r²SCANh run on CuMgBeAlS4 (Pc) finished: volume = 18.3 Å³ per atom
DFT (r2SCAN) run on Ta3Au2C2H2 (R-3m) finished: total magnetic moment per atom = 0.00 μB per atom
DFT (r2SCAN) run on Ag8MnGa7O8SeS7 (P1) finished: volume = 18.6 Å³ per atom
DFT (r2SCAN) run on Ra2Zr6N9 (P2_1/c) finished: volume = 15.5 Å³ per atom
DFT (r2SCAN) run on AlF3 (Fd-3m), (100) surface finished: surface energy σ = 0.86 J m-2
DFT (r2SCAN) run on HfSnB (P-3m1) finished: compression modulus = 123 GPa
r²SCAN+rVV10 run on K3Hg (Cmcm) finished: total magnetic moment per atom = 0.00 μB per atom
r²SCAN+rVV10 run on N3SO2F(22-1) surface (Cc) finished: surface energy σ = 0.24 J m-2